DFT results

According to spin-polarised G0W0@HSE06, orthorhombic FeTi5O12 (F222, #22) (start: HSE06) has a HSE06+G0W0 offset of the lowest empty d level above the conduction band minimum of 0.00 eV.